DFT results

1. wurtzite AlN with 6.25% Ca on the cation sublattice compensated by V_N on 2.08% of N sites, unstressed, one Al45Ca3N47 SQS, uniform polarity inversion across the flat-layer hexagonal state: r2SCAN+rVV10 (remark: not checked against measurements) polarization switching barrier 188.3 meV per formula unit, energy of the polarization-reversed state with respect to the starting state, for a fixed dopant arrangement -3.3 meV per formula unit, half of the polarisation reversal 2P_s along the c-axis 124.4 μC cm⁻²
2. MgO, H(i)–Ti(Mg), charge 0, spin 1/2, about Cs symmetry, nucleus: O with 6 Mg at 2.03 to 2.19 Å and 1 H at 2.04 Å, 3.65 Å from the atom with the most spin: r2SCAN on HSE06 geometries (remark: in a test radical the isotropic part was over 25% off the all-electron value) isotropic ¹⁷O hyperfine constant A_iso 6.75 MHz, electron–nuclear dipolar coupling constant T for ¹⁷O (A∥ = A_iso + 2T) 1.05 MHz